Calculations on the (101) surface plane of intermetallic Sc5AuCu4 (P4/mmm) (12.7 Å slab) with r2SCAN yield an average DOS within approximately ±0.2 eV of the Fermi level of 0.693 states/eV per atom.